First-principles data

TiPdSi2 (P2_1/m) | PET-OMat-S (machine-learned potential) | V/N 15.2 A^3/atom